Computed values

According to DD-RSH-CAM, corundum-type In2S3 (+5.4% shear, axes [11-20] and [1-100]) has a computed Eg^dir of 1.606 eV. Experimentally, unstrained In2S3 (β, I41/amd) has a smallest direct gap of 2.03 eV (300 K, optical). At the PBE0@PBE level, willemite-II Si3N4 shows a computed Eg^dir of 6.440 eV. Experiment gives Si3N4 (c (cubic), Fd-3m) a band gap of 4.8 eV. At the r2SCAN+rVV10 level, intermetallic HfZrNiCo (F-43m, cubic) (remark: doubtful: a missing or small moment may come from starting with too little spin, or none) shows a formation energy per atom of -0.28 eV/atom. At the DFT (r2SCAN) level, Zn2SeTe (R3m, rhombohedral) (R3m ordering, 25% unlike pairs) shows a V/N of 25.6 Å^3/atom.